Calculated properties

## InGaAlP3 [Cm]
GFN1-xTB (tight binding) results
bulk modulus B0: 72 GPa

## Mg2SnGeN4 [Pmn21]
PBEsol results
volume per atom: 12.8 Å³/atom

## In2AlGaAs2Sb2 [Pm]
PET-OMAD-S (machine-learned potential) results
volume per atom: 28.4 Å³/atom

## RhAg2 [I4/mmm]
r2SCAN+rVV10 results
DOS within ~0.2 eV of EF: 0.682 states/eV per atom
⟨vF⟩: 4.974 10⁵ m/s
spin polarization ratio near the Fermi energy: -50.21 %
maximum local spin moment: 0.819 μ_B

## TlAsSe2 [R3m]
LC-ωPBE+SOC results
remark: without LO-TO splitting
highest phonon wavenumber at q = 0 (without LO–TO splitting): 248 cm⁻¹

## ordered Al0.5In0.5S [R-3m]
r2SCAN results
ρ: 4.182 g/cm^3
mean nearest-neighbor separation: 2.621 Å
lattice parameter a: 3.547 Å
lattice constant c: 22.51 Å
mean Al-site bond distance (CN = 6): 2.433 Å

## ScZrBi [P4/nmm]
PBEsol results
min. optical phonon freq. at Γ (imag. as negative): 63.64 cm⁻¹

## Mg2LaTaO6 [R-3]
DD-RSH-CAM+SOC results
calculated direct gap Eg,dir: 7.373 eV

## TiIrHgAl [F-43m]
vdW-DF-cx results
DOS within ~0.2 eV of EF: 0.493 states/eV per atom
⟨vF⟩: 2.497 10⁵ m/s

## RuRh2Pt [I-4m2], +0.5% [001] uniaxial strain
rev-vdW-DF2 results
volume per atom: 14.3 Å³/atom

## NiPbF6 [R-3]
PET-OMat-S (machine-learned potential) results
min. optical phonon freq. at Γ (imag. as negative): 109.8 cm⁻¹

## Cd3Zn3S2Se4 [P3m1], -1.6% uniaxial strain along [1-100]
r2SCAN results
calculated direct gap Eg,dir: 1.217 eV

## PtAg [Fddd]
HSE06 results
volume per atom: 16.2 Å³/atom

## LiLaAg2 [R-3m]
r2SCAN results
DOS within ~0.2 eV of EF: 0.677 states/eV per atom
⟨vF⟩: 4.463 10⁵ m/s

## InVO2 [R-3m], [0001]–[1-100] shear strain: +3%
HSE06 results
DOS within ~0.2 eV of EF: 0.033 states/eV per atom
spin polarization ratio near the Fermi energy: -24.76 %
maximum local spin moment: 1.668 μ_B
strain energy: 1.589 meV per atom
shear stress component: 1.283 GPa

## Rh2CuNi3 [Cmmm]
r2SCAN+rVV10 results
volume per atom: 11.9 Å³/atom

## MnZrO3 [R-3]
BLYP results
maximum local spin moment: 4.487 μ_B

## Heusler TiRu2Ga [Fm-3m]
PBEsol results
volume per atom: 13.7 Å³/atom

## La2Au4ZnGaIn2 [C222]
SOGGA results
volume per atom: 21.7 Å³/atom

## La2Rh3Au [R-3m]
mBEEF results
DOS within ~0.2 eV of EF: 0.652 states/eV per atom

## RbCdYBrCl5 [P1]
PET-MAD-S 1.6 (machine-learned potential) results
Voigt–Reuss–Hill shear modulus: 5.71 GPa
Hill Young's modulus EH: 15.12 GPa
highest phonon frequency at q = 0 for the cell used in the calculation: 258.5 cm⁻¹
enthalpy of mixing ΔH_mix from the P312 end members RbCdYBr6 and RbCdYCl6: -1.696 meV per atom
Poisson's ratio νH in the Hill approximation: 0.324
vL (polycrystal): 2.715 km s⁻¹

## Ba3BeN2O [P4/mmm]
BLYP results
remark: doubtful
harmonic mean of the directional hole effective masses: 0.751 m₀

## TiIr2Ga [Fm-3m]
rev-vdW-DF2 results
DOS within ~0.2 eV of EF: 1.334 states/eV per atom
⟨vF⟩: 1.774 10⁵ m/s

## NiSn [P63/mmc]
LDA results
remark: without LO-TO splitting
highest phonon wavenumber at q = 0 (without LO–TO splitting): 266 cm⁻¹

## LiGaSSe [I212121]
r2SCAN+SOC results
volume per atom: 21.6 Å³/atom

## P2OS2 [Cmc21]
optPBE-vdW results
volume per atom: 21.1 Å³/atom

## Ca3SeC3 [P-6m2], +1% (0001) biaxial strain
PBEsol results
strain energy: 1.766 meV per atom
average of the two in-plane principal stresses (tension taken as positive): 1.645 GPa

## B2NP [Pmn21], -1.5% [010] uniaxial strain
r2SCAN0 results
calculated direct gap Eg,dir: 2.484 eV

## GeBi2Te4 [R-3m], -3.6% [1-100] uniaxial strain
HSE06 results
calculated E_gap: 0.82 eV
expt.: unstrained GeBi2Te4 (R-3m): band gap 0.23 eV

## IrRhZnAl [F-43m], -2.4% (110) biaxial strain
r2SCAN results
DOS within ~0.2 eV of EF: 0.229 states/eV per atom
⟨vF⟩: 9.821 10⁵ m/s
strain energy: 22.46 meV per atom
average of the two in-plane principal stresses (tension taken as positive): -11.87 GPa

## Ca2CdI6 [P-31m]
LDA results
harmonic mean of the directional hole effective masses: 0.565 m₀
Voigt–Reuss–Hill shear modulus: 8.18 GPa
Hill Young's modulus EH: 21.02 GPa
c11: 35.52 GPa
c12: 11.52 GPa
c13: 8.89 GPa

## Ba4Ga4AlSi3 [I-42m]
PBEsol results
remark: doubtful
enthalpy of mixing ΔH_mix from the P4/nmm end members BaGaAl and BaGaSi: 6.006 meV per atom